Calculated properties

[r2SCAN] DyAl3 (R-3m): modulus of rigidity = 57.3 GPa, modulus of elasticity = 138 GPa, ν = 0.21, theoretical density = 5.27 g/cc, B = 77.5 GPa, universal elastic anisotropy index = 0.37; vs lab value: DyAl3 (phase not stated): density 5.267 g/cm³ (X-ray density)
[r2SCAN] Sr11Ir4O24 (I41/a): average volume of strontium atoms by Bader partitioning = 16.1 Å³, average volume of iridium atoms by Bader partitioning = 10.2 Å³, average volume of oxygen atoms by Bader partitioning = 13.8 Å³
[r2SCAN] hexagonal ZrTiSbAs (#186): N_4d(EF) of Zr in states/(eV·Zr atom) = 0.47, N_3d(EF) of Ti in states/(eV·Ti atom) = 0.75, N_5s(EF) of Sb in states/(eV·Sb atom) = 0.005, N_5p(EF) of Sb in states/(eV·Sb atom) = 0.042, N_4s(EF) of As in states/(eV·As atom) = 0.001, N_4p(EF) of As in states/(eV·As atom) = 0.025
[r2SCAN] tetragonal ZrTiZnAl (#99): N_4d(EF) of Zr in states/(eV·Zr atom) = 1.02, N_3d(EF) of Ti in states/(eV·Ti atom) = 0.84, N_3d(EF) of Zn in states/(eV·Zn atom) = 0.015, N_3p(EF) of Al in states/(eV·Al atom) = 0.15